1. InS (indium sulfide), ultrathin sheet, two layers, parallel, S over S: PBE+D3 computed smallest direct gap 1.580 eV
2. Sb2SeTe2, ultrathin sheet, two layers, parallel, Se over a deeper Te: HSE computed smallest direct gap 0.600 eV